DFT results

## InGaZnO4 in the amorphous state, O atom (neighbours Ga at 1.86 Å (which has 4 O), In at 2.09 Å (5 O), In at 2.14 Å (6 O)), non-defective cell, melt-quench realization 8, spectrum broadened by 1 eV, photon energies calibrated using the experimental ZnO peak
r2SCAN with a full core hole results
remark: not checked against measurements; a learned potential made the glass
peak cross-section of the O K-edge absorption (1st of 4 peaks): 0.78 Mb
peak cross-section of the O K-edge absorption (2nd of 4 peaks): 1.16 Mb
peak cross-section of the O K-edge absorption (3rd of 4 peaks): 0.55 Mb
peak cross-section of the O K-edge absorption (4th of 4 peaks): 0.37 Mb